DFT results

a free-standing (-111) film of 5 cation layers cut from monoclinic (P21/c) Hf0.5Zr0.5O2, Hf and Zr in alternate planes, with 4 × (O replaced by NH) on each face per 44 Å² cell by PBEsol on r2SCAN+rVV10 geometries (remark: not checked against measurements; sensitive to the arrangement of H) → magnitude of the vacuum-level step across the film 0.02 eV
antipolar Pbca ZrO2 (211) slab in vacuum (5 cation layers), planes indexed using lattice constants 10.1, 5.3, 5.1 Å, after adsorption of 3 HF on each face of the 91 Å² cell by LDA on r2SCAN+rVV10 geometries (remark: not checked against measurements; sensitive to the arrangement of H) → magnitude of the vacuum-level step across the film 0.00 eV
a free-standing (112) film of 8 cation layers cut from tetragonal (P42/nmc) HfO2, indexed on a 3.6 × 3.6 × 5.2 Å cell, with 2 H2O taken up on each face per 36 Å² cell by r2SCAN on r2SCAN+rVV10 geometries (remark: not checked against measurements; it may have no barrier to the lower form; sensitive to the arrangement of H; only metastable) → magnitude of the vacuum-level step across the film 0.02 eV
a free-standing (100) film of 8 cation layers cut from rock salt (Fm-3m) GaN, 2×2 cell, with 2 H2O taken up on each face per 36 Å² cell by r2SCAN on r2SCAN+rVV10 geometries (remark: not checked against measurements; it may have no barrier to the lower form; sensitive to the arrangement of H; only metastable) → magnitude of the vacuum-level step across the film 0.00 eV